First-principles data

lanthanum and molybdenum co-doped Hf₀.₅Zr₀.₅O₂, monoclinic P21/c polymorph, 12.5% and 6.25% of cation sites respectively, stress-free, one quasi-random Hf13Zr13La4Mo2O64 cell by HSE06 on r²SCAN+rVV10 geometries (remark: not checked against measurements; the monoclinic phase is strongly distorted) -> ΔE_HOMO relative to the polar Pca2_1 phase, aligned at the anions -0.05 eV, conduction band edge relative to that of the polar Pca21 phase, with levels aligned at the anions 0.03 eV
rock salt MgO, Tc_{Mg} defect, charge +3, spin 1, about D4h symmetry, nucleus: O with 6 Mg at 2.08 to 2.14 Å, 3.6 Å from the atom with the most spin, mean of 8 alike by PBEsol on HSE06 geometries -> ¹⁷O A_iso -0.52 MHz, ¹⁷O dipolar hyperfine coupling T (A∥ = a_iso + 2T) 0.26 MHz, ¹⁷O NQCC -0.21 MHz, spin density integrated over the atom's Voronoi cell 0.001 electrons
aqueous Si-Cl scission on post-halogen-etch Si (Si(SiH₃)₃-Cl cluster) with F⁻ as the attacking species, 3 further explicit waters, etchant at 1 mol/L, associative path by LC-ωPBE-D3(BJ)/SMD//B3LYP-D4 (remark: this method missed its lab check; the change with temperature is unreliable; rough, as its top isn't a saddle) -> common logarithm of the transition-state theory (TST) rate per bond per second in 1 molar etchant at 80 °C 6.3
amorphous In-Ga-Zn oxide (In:Ga:Zn = 1:3:6), Ga atom (bonded to 4 O; 2.52 Å from the defect) at interstitial H (charge +1; as a hydroxyl; nearest metals Ga at 2.4 Å, Ga at 2.5 Å, Zn at 2.6 Å, Zn at 2.7 Å and Ga at 2.9 Å) by HSE06 on r²SCAN geometries (remark: such values missed their lab check; a learned potential made the glass) -> ⁷¹Ga quadrupole coupling C_Q (eQV_zz/h) 18.6 MHz